First-principles data

1. gas-phase reaction SeF3⁻ → SeF2⁻ + F: ωB97M-V//ωB97X-D3(BJ) (remark: not checked against measurements) dissociation energy at 0 K 3.75 eV
2. the gas-phase dissociation Sn(vinyl)4⁺ → Sn(vinyl)3⁺ + C2H3: ωB97M-V//ωB97X-D3(BJ) (remark: not checked against measurements) dissociation energy at 0 K 0.87 eV
3. Mn + O2CH⁻ dissociation channel of gaseous Mn(O2CH)⁻: ωB97M-V//ωB97X-D3(BJ) (remark: not checked against measurements) dissociation energy at 0 K 1.15 eV
4. gas-phase reaction ScI2⁻ → ScI⁻ + I: ωB97M-V//ωB97X-D3(BJ) (remark: not checked against measurements; spin-contaminated) dissociation energy at 0 K 4.02 eV
5. gas-phase dissociation CH2FCH=CH2⁺ → CH2FCCH2⁺ + H, parent molecule: 3-fluoropropene: ωB97M-V//ωB97X-D3(BJ) (remark: not checked against measurements) dissociation energy at 0 K 2.76 eV
6. gas-phase dissociation iPrCpH⁺ → C5H5⁺ (SMILES [C]1=CC=CC1) + iPr, parent molecule: 1-isopropylcyclopentadiene: ωB97M-V//ωB97X-D3(BJ) (remark: not checked against measurements; a ground state's spin is unsure) dissociation energy at 0 K 4.93 eV
7. the gas-phase dissociation InCl2(OSiMe3)⁺ → InCl(OSiMe3)⁺ + Cl: ωB97M-V//ωB97X-D3(BJ) (remark: not checked against measurements) dissociation energy at 0 K 2.10 eV
8. gas-phase dissociation LaCl2(OMe)⁺ → LaCl2⁺ + OCH3: ωB97M-V//ωB97X-D3(BJ) (remark: not checked against measurements) dissociation energy at 0 K 1.50 eV